Computed values

Task: estimate the r²SCAN+U result for SrIn2CrF8 in P-1.
Answer: magnetisation 0.26 T

Task: estimate the HSE06 result for Cs₂SrU₃Se₈ in No. 160.
Answer: calculated least direct gap 2.47 eV

Q: What does r2SCAN give for Ti3GeO in Cmcm?
A: The interband ε2 (3 eV) is 13 and the interband ε2 (5 eV) is 10.

Task: estimate the r2SCAN result for NbIrAl₂ in No. 123.
Answer: bulk modulus 190 GPa